0.8-micrometre layer of Al<sub>2</sub>AsSb containing 1 × 10¹⁵ dopant atoms per cubic centimetre | VASP (mBJ) | electrical breakdown voltage 35.7 V | electron ionization threshold E<sub>th</sub> 2.81 eV | v<sub>drift</sub> of electrons at breakdown 0.553 10⁷ cm/s
20 µm of 2H-BP, doped to 2e15 cm⁻³ | VASP (PBE) | electrical breakdown voltage 843 V | hole impact ionization threshold energy 3.14 eV
cubic (3C) SiC layer with a thickness of 10 µm and a doping density of 5 × 10¹⁵ cm⁻³ | PBE bands corrected to HSE06 with PBE electron-phonon scattering, in energy-diffusion and device equations | electrical breakdown voltage 751 V
0.7 µm of AlSb, doped to 1e15 cm⁻³ | VASP (PBE) | electrical breakdown voltage 20.2 V | v<sub>drift</sub> of electrons at breakdown 0.613 10⁷ cm/s | electric field F at α<sub>h</sub> = 10⁴ cm⁻¹ 0.304 MV/cm